| Compound | Space group | Method | Plasma frequency ω_p [eV] | rms electron group velocity at E_F [×10⁵ m/s] | Interconnect figure of merit ρλ [×10⁻¹⁶ Ω m²] | Minimum plasma frequency [eV] | max. plasma freq. [eV] | Best-axis ρλ [×10⁻¹⁶ Ω m²] |
|---|---|---|---|---|---|---|---|---|
| tetragonal Cr₂CoIr₉ | P4/mmm | r2SCAN | 6.31 | 4.98 | 6.80 | 5.53 | 6.66 | 6.07 |